Calculated properties

crystal, space group, functional, enthalpy of formation [eV/atom], experiment
Sc8C3O5, P4132, r2SCAN, -2.46, -
W2Ta3Ti2N8, P-6m2, r2SCAN, -1.10, -
Al6Co3KSi2, P4mm, r2SCAN, -0.24, -
BaSi2-type BaGe2, -, PBEsol, -0.57, -
Pt8Al, Cmmm, r2SCAN, -0.32, -
Sr2KSi2PN6, P21/c, r2SCAN, -1.17, -
Cu31YO48, R3, r2SCAN+U, -0.55, -
Ni3Sb, I4/mmm, r2SCAN, -0.11, "Ni3Sb (δ, Pmmn): formation enthalpy = -0.195 eV/atom"